Computed values

We ran r²SCAN on Cu2InAlSe3S in P1 and found that its atomic volume is 22 Å^3/atom.
We ran HSEsol on ordered Hg0.75Zn0.25Te in I-42m, no. 121 and found that its atomic volume is 32 Å^3/atom.